Calculated properties

At the DFT (PBEsol) level, CdHgZn3S5 (R3m) shows an electron effective mass m* of 0.12 mₑ.